PBEsol on HSE06 geometries predicts that Ru_i in diamond cubic Si [Fd-3m] (charge +1, spin 1/2, about D2d symmetry, nucleus: Si with 4 Si at 2.35 to 2.36 Å, 4.53 Å from the atom with the most spin, mean of 4 alike) has a spin density integrated over the atom's Voronoi cell of 0.017 electrons.
DD-PBE0 on HSE06 geometries gives V_C-V_Si in zinc-blende SiC (3C polytype, charge 0, spin 1, about C3v symmetry, nucleus: Si with 4 C at 1.88 to 1.89 Å, 4.67 Å from the atom with the most spin, mean of 6 alike) a spin density integrated over the atom's Voronoi cell of 0.005 electrons.
r2SCAN on HSE06 geometries gives Co_i in monoclinic HfO2 [P21/c] (charge 0, spin 1/2, about C1 symmetry, nucleus: Hf with 7 O at 2.04 to 2.25 Å, 4.88 Å from the atom with the most spin) a spin density integrated over the atom's Voronoi cell of -0.006 electrons.
r2SCAN on HSE06 geometries gives Fe on Si's site in alpha-quartz SiO2 [P3221] (charge -1, spin 5/2, about C2 symmetry, nucleus: Fe with 4 O at 1.83 to 1.84 Å, part of the defect and with the most spin) a spin density integrated over the atom's Voronoi cell of 4.151 electrons.